First-principles data

gallium monoarsenide (GaAs) (F$\bar{4}$3m), Be_Ga at the Ga core of the Lomer edge dislocation, Burgers vector 1/2⟨110⟩, line along ⟨110⟩, glide plane (001), core structure: 5/7 ring, one defect per 16.0 Å of line by DFT (r2SCAN) (remark: the crystal between the cell's cores is strongly sheared) -> shortest bond length of Be at the dislocation core in the -1 charge state 2.21 angstrom, Löwdin charge on Be at the dislocation core in charge state -1 1.36 e, distance of the lowest-energy site from the dislocation core centre, charge state -1 9.2 angstrom, ΔV/V (Voronoi) of its most favorable site in the clean core (q = -1) 1.5 %
SiC (P63mc), Be on Si's site at the Si core of the basal 30° Shockley partial, 4H polytype, Burgers vector 1/3⟨1-100⟩, line along ⟨11-20⟩, glide plane (0001), core structure: glide set, with its core atoms paired along the line, one defect per 12.3 Å of line by DFT (r2SCAN) -> shortest interatomic distance from Be in the bulk crystal (charge state -2) 1.90 angstrom, Löwdin charge of Be in the bulk, charge state -2 1.51 e